Simulation summary

DFT (r2SCAN) gives cubic Zr6InAl (space group No. 200) a ΔEf of -0.28 eV per atom.
HISS predicts that monoclinic Sr5CaGa4As8 (space group No. 5) has an average electron effective mass of 0.34 mₑ.
DFT-PBEsol predicts that SrMgCuZn (space group R3m) has a C13 of 17.80 GPa, a C33 of 49.52 GPa, a C44 of 11.66 GPa, an isotropically averaged Drude plasma energy of 5.500 eV, a basal-plane Drude plasma energy ħω_p of 5.936 eV and a bare c-axis plasma frequency ωp,c of 4.502 eV.
DFT-PBEsol predicts that cubic PdInSn (space group No. 216) has an average volume per atom of 21.7 Å3/atom.